{"compound": "C on O's site with added H near the interface of amorphous Al2O3 on amorphous InGaZnO4", "system": "0.1 Å into the amorphous InGaZnO4 from interface 2", "method": "DFT (r2SCAN)", "remark": "one site in one model; includes a wider rearrangement of the stack; an unsure charge correction; its depth differs with its charge; the passivant doesn't stay bonded at the defect; not checked against measurements", "binding energy (positive if bound) relative to interstitial H 4.7 Å into the amorphous InGaZnO₄, Fermi level at the VBM of amorphous InGaZnO₄ [eV]": -0.64, "E_bind (> 0 if bound) relative to interstitial H 4.7 Å into amorphous InGaZnO₄, EF at mid-gap (a-InGaZnO₄) [eV]": -0.64, "E_bind (> 0 if bound) relative to interstitial H 4.7 Å into amorphous InGaZnO₄, EF at CBM (a-InGaZnO₄) [eV]": -0.64}